DFT results

When VTi3Si2Ge2 (Pmmm) is calculated with r2SCAN meta-GGA, the calculated band gap is 0.00 eV.
We ran r2SCAN meta-GGA on Cu2PS4 (I-42m) and found that its mean density of states in a window of roughly ±0.2 eV centred on EF is 0.940 states/eV per atom.
We ran optPBE-vdW on Cd5Ag (P4/mmm) and found that its mean density of states in a window of roughly ±0.2 eV centred on EF is 0.417 states/eV per atom.
When ordered Nb0.5Ta0.5C (P4mm) is calculated with PET-OMAD-S (machine-learned potential), the incompressibility is 292 GPa.